crystal; symmetry; method; B0 [GPa]
AuBa4O; P21/m; DFT-r2SCAN; 15
Sc3Ir4Si4; Immm; DFT-r2SCAN; 195
Sn4Rh2La; Pnma; DFT-r2SCAN; 100
Sn3GaCa3; C2/m; DFT-r2SCAN; 44